* a-InZnO (In:Zn = 1:3), Zn atom (bonded to 4 O; 3.94 Å from the defect) at an O vacancy (charge +2; the missing O was bonded to 1 In and 3 Zn; nearest metals Zn at 2.4 Å, In at 2.4 Å, Zn at 2.5 Å, Zn at 2.7 Å and Zn at 2.9 Å): LAK on r²SCAN geometries (remark: such values missed their lab check; a learned potential made the glass; the sign means little, as η is near 1) zinc-67 quadrupolar coupling C_Q -22.6 MHz
* a-GaZnO (Ga:Zn = 1:5), Zn atom (bonded to 4 O; 3.43 Å from the defect) at an O vacancy (charge 0; the missing O was bonded to 1 Ga and 2 Zn; nearest metals Zn at 1.6 Å, Zn at 1.6 Å, Ga at 1.6 Å, Zn at 3.2 Å and Zn at 3.4 Å): r2SCAN (remark: such values missed their lab check; a learned potential made the glass) zinc-67 quadrupolar coupling C_Q 21.8 MHz, EFG asymmetry parameter η 0.49
* amorphous mixed oxide of indium, gallium and zinc in the atomic proportions 2:1:2, Zn atom (bonded to 4 O at 1.93 to 2.04 Å), quenched sample no. 6, free of defects: r2SCAN (remark: such values missed their lab check; a learned potential made the glass) zinc-67 quadrupolar coupling C_Q 21.0 MHz, EFG asymmetry parameter η 0.89
* a-GaZnO (Ga:Zn = 5:1), Zn atom (bonded to 4 O; to 5 O without the defect; 3.86 Å from the defect) at an O vacancy holding one H (charge +1; as H on metal; the missing O was bonded to 3 Ga; nearest metals Ga at 1.7 Å, Ga at 2.7 Å, Ga at 2.8 Å, Ga at 3.1 Å and Ga at 3.4 Å): HSE06 on r²SCAN geometries (remark: such values missed their lab check; a learned potential made the glass) zinc-67 quadrupolar coupling C_Q 39.2 MHz
* a-GaZnO (Ga:Zn = 2:1), Zn atom (bonded to 4 O at 1.91 to 2.05 Å), quenched sample no. 4, free of defects: HSE06 on r²SCAN geometries (remark: such values missed their lab check; a learned potential made the glass; the sign means little, as η is near 1) zinc-67 quadrupolar coupling C_Q -16.7 MHz
* amorphous Ga-Zn oxide (Ga:Zn = 1:1), Zn atom (bonded to 4 O; 3.49 Å from the defect) at an O vacancy holding one H (charge +1; as H on metal; the missing O was bonded to 2 Ga and 1 Zn; nearest metals Ga at 1.6 Å, Ga at 2.0 Å, Zn at 2.5 Å, Zn at 3.1 Å and Zn at 3.3 Å): LAK on r²SCAN geometries (remark: such values missed their lab check; a learned potential made the glass; the sign means little, as η is near 1) zinc-67 quadrupolar coupling C_Q -18.8 MHz
* a-InZnO (In:Zn = 1:2), Zn atom (bonded to 4 O at 1.94 to 2.07 Å), quenched sample no. 7, free of defects: r2SCAN (remark: such values missed their lab check; a learned potential made the glass) zinc-67 quadrupolar coupling C_Q 12.5 MHz, EFG asymmetry parameter η 0.70
* a-GaZnO (Ga:Zn = 1:2), Zn atom (bonded to 3 O and 1 H; to 4 O without the defect; 1.69 Å from the defect) at an O vacancy holding two H (charge 0; as two H on metals; the missing O was bonded to 1 Ga and 3 Zn; nearest metals Ga at 1.7 Å, Zn at 2.2 Å, Zn at 2.4 Å, Zn at 2.5 Å and Zn at 3.3 Å): LAK on r²SCAN geometries (remark: such values missed their lab check; a learned potential made the glass; includes a lasting rearrangement of the glass) zinc-67 quadrupolar coupling C_Q -19.6 MHz
* amorphous mixed oxide of indium, gallium and zinc in the atomic proportions 1:3:6, Zn atom (bonded to 4 O; 3.51 Å from the defect) at an O vacancy with one H 2.3 Å away (charge -1; as H on metal; the missing O was bonded to 1 Ga and 3 Zn; the metals nearest to the vacant site are Ga at 1.5 Å, Zn at 1.7 Å, Zn at 1.7 Å, Zn at 2.6 Å and In at 3.4 Å): LAK on r²SCAN geometries (remark: such values missed their lab check; a learned potential made the glass; metals trap two of the electrons, and in HSE06 such forms are almost never as stable as charge +1) zinc-67 quadrupolar coupling C_Q 23.5 MHz
* a-InZnO (In:Zn = 1:5), Zn atom (bonded to 4 O at 1.94 to 2.08 Å), quenched sample no. 5, free of defects: HSE06 on r²SCAN geometries (remark: such values missed their lab check; a learned potential made the glass; the sign means little, as η is near 1) zinc-67 quadrupolar coupling C_Q 15.9 MHz
* amorphous mixed oxide of indium, gallium and zinc in the atomic proportions 2:1:3, Zn atom (bonded to 4 O at 1.95 to 2.04 Å), quenched sample no. 7, free of defects: HSE06 on r²SCAN geometries (remark: such values missed their lab check; a learned potential made the glass) zinc-67 quadrupolar coupling C_Q -13.0 MHz
* a-InZnO (In:Zn = 2:1), Zn atom (bonded to 4 O; 2.66 Å from the defect) at interstitial H (charge +1; as a hydroxyl; nearest metals Zn at 2.5 Å, In at 2.6 Å, In at 2.6 Å, Zn at 2.7 Å and In at 2.8 Å): r2SCAN (remark: such values missed their lab check; a learned potential made the glass) zinc-67 quadrupolar coupling C_Q 21.0 MHz, EFG asymmetry parameter η 0.07
* amorphous In-Ga-Zn oxide (In:Ga:Zn = 3:2:1), Zn atom (bonded to 5 O; 3.92 Å from the defect) at an O vacancy holding one H (charge +1; as H on metal; the missing O was bonded to 1 In, 2 Ga and 1 Zn; nearest metals Ga at 1.9 Å, In at 2.4 Å, Zn at 2.5 Å, Ga at 2.6 Å and Ga at 3.5 Å): LAK on r²SCAN geometries (remark: such values missed their lab check; a learned potential made the glass; the sign means little, as η is near 1) zinc-67 quadrupolar coupling C_Q 10.7 MHz
* amorphous In-Ga-Zn oxide (In:Ga:Zn = 1:3:2), Zn atom (bonded to 4 O; 2.59 Å from the defect) at interstitial H (charge -1; as H on metal; nearest metals Ga at 1.8 Å, In at 2.1 Å, Ga at 2.5 Å, Zn at 2.6 Å and Ga at 2.6 Å): r2SCAN (remark: such values missed their lab check; a learned potential made the glass; usually not the lowest form at this charge) zinc-67 quadrupolar coupling C_Q 14.6 MHz, EFG asymmetry parameter η 0.19
* amorphous In-Ga-Zn oxide (In:Ga:Zn = 2:3:1), Zn atom (bonded to 4 O; 3.79 Å from the defect) at an O vacancy holding two H (charge +2; as one H on metal and a hydroxyl; the missing O was bonded to 1 In and 2 Ga; nearest metals Ga at 1.9 Å, In at 2.1 Å, Ga at 2.5 Å, In at 3.1 Å and Ga at 3.5 Å): LAK on r²SCAN geometries (remark: such values missed their lab check; a learned potential made the glass) zinc-67 quadrupolar coupling C_Q 26.8 MHz
* amorphous mixed oxide of indium, gallium and zinc in the atomic proportions 1:1:2, Zn atom (bonded to 4 O; 3.39 Å from the defect) at interstitial H (charge -1; as a hydroxyl; nearest metals Zn at 2.5 Å, Zn at 2.5 Å, Zn at 2.7 Å, Ga at 2.8 Å and In at 3.1 Å): LAK on r²SCAN geometries (remark: such values missed their lab check; a learned potential made the glass; it may ionize in a larger cell; metals trap two of the electrons, and in HSE06 such forms are almost never as stable as charge +1; includes a lasting rearrangement of the glass) zinc-67 quadrupolar coupling C_Q 20.5 MHz
* amorphous mixed oxide of indium, gallium and zinc in the atomic proportions 5:1:3, Zn atom (neighbours O at 1.96, 1.96 and 1.98 Å; H at 1.62 Å; nearest metal Zn at 2.69 Å; 1.62 Å from the defect) at an O vacancy holding one H (charge +1; as H on metal; the missing O was bonded to 3 In and 1 Zn; nearest metals Zn at 1.9 Å, In at 2.1 Å, In at 2.2 Å, In at 2.8 Å and Zn at 3.0 Å): r2SCAN (remark: such values missed their lab check; a learned potential made the glass; the sign means little, as η is near 1) zinc-67 quadrupolar coupling C_Q 12.1 MHz, EFG asymmetry parameter η 0.92
* low-density a-InGaZnO4 (ρ = 5.24 g/cm³), Zn atom (bonded to 5 O; to 4 O without the defect; 3.78 Å from the defect) at an O vacancy holding one H (charge -1; as H on metal; the missing O was bonded to 2 In and 1 Zn; nearest metals In at 1.5 Å, In at 1.8 Å, Zn at 2.1 Å, Ga at 3.3 Å and Zn at 3.5 Å): HSE06 on r²SCAN geometries (remark: such values missed their lab check; a learned potential made the glass; it may ionize in a larger cell; metals trap two of the electrons, and in HSE06 such forms are almost never as stable as charge +1) zinc-67 quadrupolar coupling C_Q -22.0 MHz
* amorphous mixed oxide of indium, gallium and zinc in the atomic proportions 1:1:4, Zn atom (bonded to 4 O; 3.58 Å from the defect) at an O vacancy (charge 0; the missing O was bonded to 1 In and 3 Zn; nearest metals Zn at 1.5 Å, Zn at 1.6 Å, Zn at 1.6 Å, In at 2.4 Å and Zn at 3.6 Å): r2SCAN (remark: such values missed their lab check; a learned potential made the glass) zinc-67 quadrupolar coupling C_Q -28.3 MHz, EFG asymmetry parameter η 0.79
* amorphous mixed oxide of indium, gallium and zinc in the atomic proportions 1:4:1, Zn atom (bonded to 4 O and 1 H; to 5 O without the defect; 1.84 Å from the defect) at interstitial H (charge -1; as H on metal; nearest metals Ga at 1.7 Å, Zn at 1.8 Å, Ga at 2.8 Å, Ga at 3.0 Å and Ga at 3.1 Å): LAK on r²SCAN geometries (remark: such values missed their lab check; a learned potential made the glass; usually not the lowest form at this charge) zinc-67 quadrupolar coupling C_Q -26.9 MHz
* amorphous mixed oxide of indium, gallium and zinc in the atomic proportions 3:1:2, Zn atom (neighbours O at 1.90, 1.90 and 1.94 Å; H at 1.84 Å; nearest metal Ga at 2.92 Å; 1.84 Å from the defect) at an O vacancy holding two H (charge +2; as one H on metal and a hydroxyl; the missing O was bonded to 1 In and 2 Zn; nearest metals Zn at 1.9 Å, Zn at 2.0 Å, In at 2.1 Å, In at 3.3 Å and Ga at 3.4 Å): r2SCAN (remark: such values missed their lab check; a learned potential made the glass; the sign means little, as η is near 1) zinc-67 quadrupolar coupling C_Q 23.1 MHz, EFG asymmetry parameter η 0.94